Calculated properties

[DFT-PBE] Hf3Se2S4, nanosheet: mean in-plane stiffness (2D Young's modulus) = 79.82 N/m